With r2SCAN+rVV10, we obtain for monoclinic C$_{7}$H$_{4}$O$_{2}$SZn (C2/c) an exfoliation energy of 8.8 meV/Å², an exfoliation energy of 8 meV/atom, a layer ionisation energy of 4.85 eV, a layer electron affinity of 1.82 eV and a layer thickness between outermost nuclei of 13.19 Å.